LaRhAsF (P4/nmm), (101) surface, 7.3 Å film by OFR2 => VBM depth below vacuum 2.87 eV
stannite-type CZTSe, copper-site arsenic (AsCu), 1 of 10 replaced by PBEsol+D3(BJ) => calculated E<sub>LUMO</sub> − E<sub>HOMO</sub> 0.000 eV
MgLu<sub>2</sub>Ge<sub>2</sub>(100) surface (P4/mbm), 14.1-Å-thick slab by HSE06 => electron work function 3.20 eV
B-niobium pentoxide, niobium-site lutetium (LuNb), 1 of 8 replaced by vdW-DF => M<sub>tot</sub> per cell 1.999 Bohr magnetons, maximum local spin moment 0.719 Bohr magnetons
In<sub>5</sub>GaAs<sub>6</sub> (P3m1), arsenic-site nitrogen (NAs) (site 6 of 6), 1 of 18 replaced by MS1 (remark: doubtful: it includes the strain energy of another functional's geometry) => ΔE<sub>sub</sub> 1.47 eV
InSiTe<sub>3</sub> (P-31m) by r2SCAN+D4 => direction-averaged hole mass m<sub>h</sub> (harmonic mean) 0.406 m₀
InGa<sub>3</sub>Al<sub>2</sub>As<sub>6</sub> (P1), arsenic-site tin (SnAs) (site 6 of 6), 1 of 12 replaced by r2SCAN => cell length a 4.081 Å, cell parameter along the b axis 7.078 Å, lattice constant c 10.85 Å, average distance from the dopant site to its 4 nearest neighbors 2.603 Å, relative change in mean atomic volume 2.412 %
Ni3Ge2 (P2/c), As substituting for Ge (6-fold site), 1 in 12 by optB88-vdW (remark: doubtful: it includes the strain energy of another functional's geometry) => ΔE<sub>sub</sub> 0.30 eV
rock-salt HfN (Fm-3m), Co substituting for Hf, 1 in 16 by PET-OMat-S (machine-learned potential) => ΔE<sub>sub</sub> 3.44 eV
Ba2SrRuSb2O6 (P-3m1) by r2SCAN (remark: doubtful: the cell and its end members may not have kept one structure) => Ba<sub>3</sub>RuSb<sub>2</sub>O<sub>6</sub>–Sr<sub>3</sub>RuSb<sub>2</sub>O<sub>6</sub> mixing energy (P-3m1 endmembers as reference) -4.648 meV per atom
rhombohedral bismuth selenide, bismuth-site scandium (ScBi), 1 of 14 replaced by r2SCAN+rVV10 => calculated width of the largest electronic gap close to E<sub>F</sub> 0.962 eV, calculated E<sub>LUMO</sub> − E<sub>HOMO</sub> 0.962 eV; vs measured: undoped Bi2Se3 (tetradymite, R-3m): band gap = 0.27 eV (298 K)
rock-salt magnesium selenide (Fm-3m) by vdW-DF2 => median energy of optical transitions 5.227 eV
Na3VBr6 (C2), (100) surface, 6.7 Å film by PBEsol => maximum local spin moment 1.828 Bohr magnetons, electronic density of states near the Fermi level (within about 0.2 eV) 0.686 states/eV per atom, spin polarisation of the electronic states near the Fermi level 100 %
MnZnCr4S8 (F-43m), neutral Zn-on-Cr antisite, 28-atom cell by PBEsol+DMFT => largest screened d-shell local moment in the paramagnetic phase 4.595 Bohr magnetons, largest instantaneous d-shell magnetic moment 4.645 Bohr magnetons
PrSn<sub>2</sub> (Cmmm) by MACE-MPA-0 (machine-learned potential) (remark: doubtful: it relaxed to a cell whose proportions differ from the given one's by over 8%) => average volume per atom 28.1 Å^3/atom
Pb2Sn2SeTe3 (C2/m), (010) surface, 8.9 Å film by PBEsol => surface energy 0.31 J m-2